According to SCAN, trigonal B6NP3Sb2 (space group P3m1) (remark: doubtful: it includes the strain energy of another functional's geometry) has an E_f of 0.15 eV atom⁻¹.
At the PBE+U level, orthorhombic MnTl3Ag2F9 (space group Pmc21) shows an E_f of -2.02 eV atom⁻¹.